Calculated properties

Formula  Symmetry  System  Functional  Remark  Result
GaPt  P2_13  (001) surface, 7.5 Å film  DFT-r2SCAN  -  N(E) within ~0.2 eV of EF 0.291 states/eV per atom
AgAlCo  I4mm  (100) surface, 4.3 Å film  RPBE  -  N(E) within ~0.2 eV of EF 1.460 states/eV per atom
niobium(IV) carbide  -  thin film exposing the (0001) face, about 9 Å thick, with Al for the outermost Nb  DFT-PBE  -  N(E) within ~0.2 eV of EF 0.275 states/eV per atom
C3HfNbTa  P3m1  (11-20) surface, 6.4 Å film  DFT-r2SCAN  -  N(E) within ~0.2 eV of EF 0.360 states/eV per atom
GeMoSi3W  Amm2  (010) surface, 4.6 Å film  DFT (LDA)  -  N(E) within ~0.2 eV of EF 0.656 states/eV per atom
B2FeMn  -  thin film exposing the (100) face, about 7 Å thick (on the ordered crystal's own axes)  DFT-PBEsol  -  N(E) within ~0.2 eV of EF 0.496 states/eV per atom; spin polarisation of the electronic states near the Fermi level -55.37 %; largest atomic spin magnetic moment 2.477 μ_B
MoReS4  Pm  2D slab, 3 layers  DFT (LDA)  -  N(E) within ~0.2 eV of EF 0.469 states/eV per atom
β-elemental tin  -  (110) surface, 8.2 Å film  DFT-PBEsol  doubtful: the k-mesh, or the interpolation on it, may be too coarse  N(E) within ~0.2 eV of EF 0.642 states/eV per atom
B20 AuBe  -  -  PBEsol+D3(BJ)  -  N(E) within ~0.2 eV of EF 0.228 states/eV per atom
VW3  Cmmm  (010) surface, 8.9 Å film  r2SCAN+SOC  -  N(E) within ~0.2 eV of EF 0.752 states/eV per atom
diplatinum silicide  Pnma  (010) surface, 7.3 Å film  DFT-PBE  doubtful  N(E) within ~0.2 eV of EF 0.316 states/eV per atom
pyrite-type platinum dibismuthide  Pa-3  (001) surface, 13.7 Å film  DFT-PBE  -  N(E) within ~0.2 eV of EF 0.434 states/eV per atom
MnP-type nickel monosilicide  Pnma  -  DFT-PBE  -  N(E) within ~0.2 eV of EF 0.287 states/eV per atom
CuHf2Pt  P4/mmm  (110) surface, 7.0 Å film  optB88-vdW  -  N(E) within ~0.2 eV of EF 1.089 states/eV per atom
Cu3Au-type MnPt3  -  (111) surface, 11.2 Å film  r2SCAN+rVV10  doubtful  N(E) within ~0.2 eV of EF 0.728 states/eV per atom
niobium stannide  -  thin film exposing the (111) face, about 7 Å thick  rVV10  -  N(E) within ~0.2 eV of EF 1.282 states/eV per atom
nickel monogermanide  -  thin film exposing the (010) face, about 10 Å thick, with Co for the outermost Ni  DFT-PBE  -  N(E) within ~0.2 eV of EF 0.572 states/eV per atom; spin polarisation of the electronic states near the Fermi level -32.77 %; largest atomic spin magnetic moment 0.705 μ_B
thorium  Fm-3m  (110) surface, 10.5 Å film  DFT-r2SCAN  -  N(E) within ~0.2 eV of EF 1.724 states/eV per atom
Li3Mg2  C2/m  (001) surface, 8.9 Å film  RPBE  -  N(E) within ~0.2 eV of EF 0.499 states/eV per atom
tetragonal rutile vanadium(IV) oxide  -  (001) surface, 4.3 Å film  DFT-PBE  -  N(E) within ~0.2 eV of EF 0.353 states/eV per atom; spin polarisation of the electronic states near the Fermi level 98.71 %; largest atomic spin magnetic moment 0.824 μ_B
fluorite-type lutetium dihydride  Fm-3m  -  revPBE  -  N(E) within ~0.2 eV of EF 0.195 states/eV per atom; mean Fermi speed 7.174 10⁵ m/s
HfN2Nb  P-6m2  (11-20) surface, 4.6 Å film  DFT-PBE  -  N(E) within ~0.2 eV of EF 0.732 states/eV per atom
NiPtSi  I-4m2  -  PW91  -  N(E) within ~0.2 eV of EF 0.498 states/eV per atom; mean Fermi speed 5.782 10⁵ m/s
AgAu5  C2/m  (100) surface, 21.5 Å film  WC  -  N(E) within ~0.2 eV of EF 0.310 states/eV per atom